Simulation summary

Task: estimate the ωB97M-V//ωB97X-D3(BJ) result for the gas-phase dissociation NbO(OH)3⁺ → Nb(OH)3 + O⁺ (remark: not checked against measurements; a ground state's spin is unsure).
Answer: ΔE of dissociation at 0 K 11.14 eV